First-principles data

rev-vdW-DF2 gives the reaction Ta(cyclo[CCHCHCHCH])(CO)4* → Ta(CO)4* + cyclo[CCHCHCHCH]* on Si-terminated TaSi2(10-12) (remark: the barrier may be far too high, as the path may not begin at the reactant's lowest pose) a Ta-C bond length in the transition state (breaking bond) of 3.24 Å, an abs(ν_imag) at the TS, rigid slab of 57 cm^-1, a net adsorbate charge at the transition state from Bader analysis of -1.87 e and a ΔZPE‡ (forward) of -0.08 eV.